First-principles data

Crystal & Space group & Functional & Elastic tensor component C44 [GPa] & Voigt-Reuss-Hill Poisson ratio ν_VRH & Speed of sound (longitudinal, polycrystalline) [km s⁻¹] & v_t (polycrystal) [km s⁻¹] & Debye temperature derived from elastic moduli [K] \\
\hline
Hg3Mg2S5 & I-4m2 & PET-OMAD-S (machine-learned potential) & 23.78 & 0.374 & 3.737 & 1.675 & 194.7 \\